First-principles data

1. monoclinic Y₂ScGaN₄ [C2/m, no. 12]: r2SCAN meta-GGA electron band mass 0.32 mₑ
2. BeZnS2 [Pna21]: r2SCAN meta-GGA (remark: doubtful) electron band mass 0.46 mₑ
3. PbGaF5 [C2/c]: AM05 electron band mass 0.56 mₑ
4. Sb6S4Se2Te3 [Cm], sheet, 1 layer: HSE06+D3(BJ) electron band mass 0.14 mₑ
5. MgZn3Se3Te [R3m]: r2SCAN+D3(BJ)-ATM+SOC electron band mass 0.14 mₑ
6. rhombohedral HgB₂SnO₆ [R3̄, no. 148]: SCAN+rVV10 electron band mass 0.43 mₑ
7. tetragonal RbSrSb [P4/nmm, no. 129]: r2SCAN+D4 electron band mass 0.25 mₑ
8. orthorhombic CuAsSe₂ [Pnma, no. 62]: r2SCAN+D3(BJ) electron band mass 0.31 mₑ
9. monoclinic Ta₂SnO₆ [C2/m, no. 12]: r2SCAN+rVV10 electron band mass 0.95 mₑ
10. orthorhombic CdZn₄S₃Te₂ [Imm2, no. 44]: HISS+SOC electron band mass 0.18 mₑ
11. monoclinic In₄GaPAs₄ [Cm, no. 8]: HLE16 electron band mass 0.03 mₑ
12. monoclinic PbCdBr₂I₂ [C2/m, no. 12], 2D form, 4 ML: N12 electron band mass 0.37 mₑ
13. Ac2La4O8IBr [I4/mmm]: r2SCAN meta-GGA electron band mass 1.56 mₑ
14. Cd2GeSe4 [I-42m]: DFT (PBEsol) electron band mass 0.15 mₑ
15. InGa3AlP3As2 [C222]: r2SCAN meta-GGA electron band mass 0.12 mₑ
16. monoclinic CaCdV₂O₇ [C2, no. 5]: r2SCAN+D3(BJ) electron band mass 2.13 mₑ
17. tetragonal CdGa₂GeN₄ [I4̄2m, no. 121]: vdW-DF2 electron band mass 0.07 mₑ
18. orthorhombic Mg₅S₃Se₂ [Immm, no. 71]: MS2 (remark: doubtful) electron band mass 0.32 mₑ
19. NaSbS2 [C2/m]: optB88-vdW electron band mass 0.24 mₑ
20. Na2Sb2Se3S [Pm]: DFT (PBEsol) electron band mass 0.18 mₑ
21. SnGeS2Se2 [Cm], sheet, 1 layer: DFT-LDA (remark: doubtful) electron band mass 0.37 mₑ
22. α-MgCl2 [R-3m], sheet, 4 layers: DFT-LDA electron band mass 0.35 mₑ
23. orthorhombic BiSbS₂I₂ [Pmn2₁, no. 31], 2D form, 1-layer-thick film: r2SCAN+D3(BJ) electron band mass 0.31 mₑ
24. monoclinic Ba₂ThCu₂Se₅ [C2/m, no. 12]: r2SCAN+D3(BJ)-ATM electron band mass 0.52 mₑ
25. Tl2ZrCl4Br2 [C2/m]: GLLB-SC electron band mass 2.15 mₑ
26. monoclinic Bi₄MoWO₁₂ [C2, no. 5]: r2SCAN meta-GGA (remark: doubtful) electron band mass 1.53 mₑ
27. tetragonal CrBO₄ [I4̄, no. 82]: PBEsol+U electron band mass 4.13 mₑ
28. AgAlSTe [Cc]: WC electron band mass 0.16 mₑ
29. orthorhombic KInSe [Cmcm, no. 63]: r2SCAN meta-GGA (remark: doubtful: the gap is so narrow that the bands may be inverted) electron band mass 0.06 mₑ
30. orthorhombic Au₂AlGaS₄ [I222, no. 23]: r2SCAN+D3(BJ) electron band mass 0.36 mₑ
31. Ga2AlBAs4 [Cm]: DFT (PBEsol) electron band mass 0.31 mₑ
32. Al4As3Sb [Pm]: DFT (PBEsol) electron band mass 0.13 mₑ